DFT results

* AcIrAsO (P4/nmm): DFT (r2SCAN) volume 19.4 Å³/atom
* CuIn₂Se₃S (P1): r2SCAN+rVV10 band centre from the Fermi level (filled shells, Se 4p) -2.50 eV, electrons per atom (filled shells, S 3p) 4.7, band centre from the Fermi level (filled shells, S 3p) -2.79 eV
* LiPa₂TaO₈ (Cmmm): DFT (r2SCAN) r2SCAN gap without the coupling 3.20 eV
* HfTi₃Zn₂ (P4/mmm): DFT (r2SCAN) interband ε2 (3 eV) 13, interband ε2 (5 eV) 8.0